Calculated properties

DFT-PBEsol predicts that a random distribution of Mo on the Zr sublattice of cubic ZrN (Fm-3m) (concentration 6% on the zirconium sublattice, 2.9 per 100 sites overall) has a typical Mo–Mo NN distance of 4.89 Å, a typical nearest-neighbor distance from Mo to Zr of 3.08 Å, a typical nearest-neighbor distance from Mo to N of 2.24 Å, a typical Zr–Zr NN distance of 3.17 Å, a typical nearest-neighbor distance from Zr to N of 2.25 Å and a typical N–N NN distance of 3.18 Å.